Simulation summary

formula  system  theory  remark  result
amorphous In-Zn oxide (In:Zn = 5:1)  In atom (bonded to 6 O; 3.13 Å from the defect) at interstitial H (charge -1; as H on metal; nearest metals In at 1.8 Å, In at 2.3 Å, In at 2.5 Å, In at 3.1 Å and In at 3.1 Å)  HSE06 on r2SCAN geometries  such values missed their lab check, which had only other elements; a learned potential made the glass; usually not the lowest form at this charge; includes a lasting rearrangement of the glass  ¹¹⁵In C_Q -224 MHz
amorphous In-Ga-Zn oxide (In:Ga:Zn = 3:2:1)  In atom (bonded to 6 O at 2.07 to 2.50 Å), defect-free, quenched sample 6  r2SCAN with semicore states  such values missed their lab check, which had only other elements; a learned potential made the glass  ¹¹⁵In C_Q -279 MHz
amorphous In-Ga oxide (In:Ga = 2:1)  In atom (bonded to 5 O at 2.04 to 2.45 Å), defect-free, quenched sample 6  LAK on r2SCAN geometries  such values missed their lab check, which had only other elements; a learned potential made the glass  ¹¹⁵In C_Q 208 MHz
amorphous In-Zn mixed oxide with a molar In-to-Zn ratio of 2:1  In atom (bonded to 5 O at 2.08 to 2.15 Å), defect-free quenched configuration #7  r2SCAN with semicore states  such values missed their lab check, which had only other elements; a learned potential made the glass  ¹¹⁵In C_Q 230 MHz
amorphous In-Ga mixed oxide with a molar In-to-Ga ratio of 3:1  In atom (neighbours O at 2.01, 2.12, 2.16 and 2.23 Å; H at 1.84 Å; nearest metal In at 3.29 Å; 1.84 Å from the defect) at an O vacancy holding two H (charge 0; as two H on metals; the missing O was bonded to 4 In; nearest metals In at 2.2 Å, In at 2.2 Å, In at 2.2 Å, In at 2.4 Å and In at 3.7 Å)  r2SCAN meta-GGA  such values missed their lab check, which had only other elements; a learned potential made the glass  ¹¹⁵In C_Q -189 MHz; asymmetry parameter η of the electric field gradient tensor 0.65
amorphous In-Ga-Zn oxide (In:Ga:Zn = 3:1:1)  In atom (bonded to 6 O at 2.05 to 2.46 Å), defect-free, quenched sample 5  r2SCAN with semicore states  such values missed their lab check, which had only other elements; a learned potential made the glass  ¹¹⁵In C_Q -373 MHz
amorphous In-Ga oxide (In:Ga = 1:1)  In atom (bonded to 6 O; to 5 O without the defect; 3.73 Å from the defect) at interstitial H (charge -1; as a hydroxyl; nearest metals Ga at 2.6 Å, In at 2.6 Å, In at 2.6 Å, Ga at 3.1 Å and In at 3.2 Å)  LAK on r2SCAN geometries  such values missed their lab check, which had only other elements; a learned potential made the glass; it may ionize in a larger cell; metals trap two of the electrons, and in HSE06 such forms are almost never as stable as charge +1; includes a lasting rearrangement of the glass  ¹¹⁵In C_Q 383 MHz